Simulation summary

| Crystal | Symmetry | Functional | Absorptive part ε2 of the interband dielectric function averaged from 800 to 2500 nm |
|---|---|---|---|
| Pt₂La₃P₄ | C2/m, no. 12 | r2SCAN | 25 |
| MgRhAl4 | Pmma | r2SCAN | 35 |
| WPt2Au | P4/mmm | r2SCAN | 46 |
| Sc₆As₂Te₃Se | C2/m, no. 12 | r2SCAN | 9.1 |
| GaTi₃C | C2/m, no. 12 | r2SCAN | 26 |
| Ir₂Ti₂La | I4/mmm, no. 139 | r2SCAN | 29 |
| VZrP | Pnma, no. 62 | r2SCAN | 41 |
| Al₂CoMn | I4/mmm, no. 139 | r2SCAN | 24 |